Calculations on Se_{As} in As2Se3 (arsenic(III) selenide) (C2/m) (site multiplicity 4, Wyckoff letter i, coordinates 0.12, 0, 0.43) with r2SCAN+rVV10 with HSE06 band edges yield a (+1/0) level relative to the valence band maximum of 0.40 eV, a (+1/0) level's depth below the conduction band minimum of 0.66 eV, a (0/−1) level relative to the valence band maximum of 0.69 eV and a (0/−1) level's depth below the conduction band minimum of 0.37 eV.
With r2SCAN, we obtain for a (31-1)-oriented surface of V2W5 (C2/m) (terminated by V2W5 over V2W5) a work function of 4.8 eV.